When SiSn (space group P63mc) (-1% uniaxial strain along [1-100]) is calculated with GW (G₀W₀@PBE), the calculated min. direct gap is 0.594 eV.

When wurtzite AlSb (space group P6₃mc, No. 186) (+1% biaxial strain in the (0001) plane, other dimensions held) is calculated with DFT (PBE), the calculated min. direct gap is 0.818 eV. When unstrained AlSb (cubic) is measured, the smallest direct gap is 2.3 eV (4.2 K, at the Γ point).

We ran HSEsol on orthorhombic N2 Nb1 O1 Sc1 (space group Cmmm, No. 65) (+2% uniaxial strain along [010]) and found that its calculated min. direct gap is 2.732 eV.

When Hf3ZrO8 (space group P-4m2) is calculated with GW (G₀W₀@PBE), the calculated min. direct gap is 6.062 eV.

We ran PBE0@PBE on cubic S2 Sn1 (space group Fd3̄m, No. 227) (-0.8% uniaxial strain along [111]) and found that its calculated min. direct gap is 2.789 eV. Experimentally, unstrained S2 Sn1 (CdI2 type (C6), P-3m1) has a smallest direct gap of 2.88 eV (direct transition, optical absorption).

When lithium niobate-type MgTiO₃ is calculated with PBE+U, the calculated min. direct gap is 4.144 eV. Experiment gives MgTiO3 (R-3) a band gap of 3.7 eV (298 K).

When AlTaO4 (space group Pbcn) (-2% uniaxial strain along [010]) is calculated with HSE06@PBE, the calculated min. direct gap is 5.447 eV.

We ran hybrid DFT (HSE06) on orthorhombic Ge1 S2 Sn1 (space group Pmc2₁, No. 26) (on the lattice of SnGeSe2) and found that its calculated min. direct gap is 2.134 eV.

We ran PBE+D3 on trigonal Ba1 Ga1 Ge1 H1 (space group P3m1, No. 156) (remark: doubtful: the gap is so narrow that the bands may be crossed or inverted) and found that its calculated min. direct gap is 0.025 eV.

When cubic BAs (-2.4% biaxial strain in the (001) plane) is calculated with HSE06@PBE, the calculated min. direct gap is 3.912 eV. In the lab, unstrained BAs (F-43m) shows a smallest direct gap of 4.12 eV (298 K, ellipsometry).

We ran HSE06@PBE on monoclinic Mo1 O5 Zr1 (space group Pm, No. 6) (+1% biaxial strain in the (010) plane) and found that its calculated min. direct gap is 3.115 eV.

When tetragonal O8 Si3 Zr1 (space group P4̄m2, No. 115) is calculated with PBE0@PBE, the calculated min. direct gap is 7.177 eV.